Simulation summary

titanium disilicide/zinc selenide (001) by r2SCAN with HSE06 band edges (remark: this method failed a lab check: a barrier's change between two contacts on one III–V crystal; this method failed a lab check: a barrier's change between two nitrides or other such compounds on Si or Ge) => barrier height Φ_Bn 0.805 eV, barrier height Φ_Bp 1.49 eV
tin dioxide (110)/SiC2N4 (110) by r2SCAN+rVV10 with HSE06 band edges => E_v(SnO2) - E_v(SiC2N4) 0.556 eV, E_c(SnO2) - E_c(SiC2N4) -2.15 eV
I-42d AgAlSe2(101) on Pn-3m Cu2O(110) by r2SCAN+rVV10 => work of separation 0.923 J/m2, closest atomic contact across the interface 1.79 Å, interface dipole potential 0.101 eV
ScTaN2 in P6_3/mmc by r²SCAN => driving force (−ΔE) for reaction with solid copper 0.00 eV per Cu atom, weight gain in the first step of copper uptake 0.0 %
ruthenium (0001)/t-ZrO2 (101) interface by r2SCAN+rVV10 => closest atomic contact across the interface 2.09 Å, interface dipole potential 0.602 eV
Pm-3m LaSn3(100) on I4/mmm Ba4As2O(001) by r2SCAN+rVV10 with HSE06 band edges (remark: this method failed a lab check: a barrier's change between two metals on one substrate) => barrier height Φ_Bn -0.0621 eV, barrier height Φ_Bp 1.19 eV
Ti3N in R-3c by r2SCAN+rVV10 => work of adhesion to a (0001) sapphire substrate from r2SCAN with rVV10 dispersion 2.20 J/m2
interface of Zn0.625Cd0.375S0.5625Se0.4375 with AlAs1−xPx (x = 0.3125) (substrate: GaAs0.75P0.25(110)) by HSE06 + spin-orbit coupling (remark: this method failed a lab check: barrier for electrons) => E_c(AlAs0.6875P0.3125) - E_c(Zn0.625Cd0.375S0.5625Se0.4375) 0.327 eV
P-4m2 CdZnTe2(001) [zincblende (100)] on Pm-3m BaSnO3(100) by r2SCAN+rVV10 => work of separation 0.963 J/m2, closest atomic contact across the interface 2.01 Å, interface dipole potential 0.884 eV
cesium lead fluoride (110)/barium stannate (110) by r2SCAN+rVV10 with HSE06 band edges => E_v(CsPbF3) - E_v(BaSnO3) 1.81 eV, E_c(CsPbF3) - E_c(BaSnO3) 1.98 eV
aluminum (111)/sodium chloride (001) by r2SCAN+rVV10 with HSE06 band edges => barrier height Φ_Bn 2.92 eV
Fm-3m Cu(100) on Pmn21 Cu2MgSiS4(010) by r2SCAN+rVV10 => closest atomic contact across the interface 2.30 Å, interface dipole potential 0.136 eV
silver (111)/terbium oxytelluride (101) interface, fit 4 by r2SCAN+rVV10 (remark: this method failed a lab check: work of separation) => work of separation 0.864 J/m2
Ti3Lu/a-ZrO2 interface by r2SCAN with HSE06 band edges (remark: a learned potential made the glass; doubtful) => barrier height Φ_Bp 4.30 eV
lanthanum tristannide (100)/hexagonal cadmium selenide (10-10) interface by r2SCAN+rVV10 (remark: this method failed a lab check: work of separation) => work of separation 1.01 J/m2
barium hexafluorogermanate (11-20)/copper gallium sulfide (101) interface by r2SCAN+rVV10 => work of separation 0.230 J/m2, closest atomic contact across the interface 2.35 Å, interface dipole potential -0.191 eV
Si2CN4 (100)/sodium bromide (110) by r2SCAN+rVV10 with HSE06 band edges => E_v(Si2CN4) - E_v(NaBr) 0.102 eV, E_c(Si2CN4) - E_c(NaBr) 0.533 eV
cubic tantalum nitride (100)/LaCuO2 (01-12) Schottky contact by r2SCAN+rVV10 with HSE06 band edges (remark: this method failed a lab check: a barrier's change between two metals on one substrate) => barrier height Φ_Bn 0.880 eV, barrier height Φ_Bp 2.94 eV
Cmmm Nb5B6(010) on Pbcm TlF(100) by r2SCAN+rVV10 => closest atomic contact across the interface 2.02 Å, interface dipole potential 0.704 eV
Zr3NbC4 in Pm-3m by r²SCAN => driving force (−ΔE) for reaction with solid copper 0.00 eV per Cu atom, weight gain in the first step of copper uptake 0.0 %
monolayer indium monoselenide stacked on monolayer tungsten disulfide by r2SCAN+rVV10 with HSE06 band edges => E_c(InSe) - E_c(WS2) -0.235 eV
nickel disilicide/aluminum antimonide (110) by r²SCAN => specific interface energy γ_i 0.830 J/m2
chromium (100)/beryllium oxide (10-10) Schottky contact by r2SCAN+rVV10 with HSE06 band edges (remark: this method failed a lab check: a barrier's change between two metals on one substrate) => barrier height Φ_Bn 4.51 eV, barrier height Φ_Bp 5.08 eV
hexagonal lanthanum (0001)/monoclinic molybdenum dioxide (10-1) interface by r2SCAN+rVV10 => work of separation 3.36 J/m2, closest atomic contact across the interface 2.27 Å, work function difference (La minus MoO2) -1.41 eV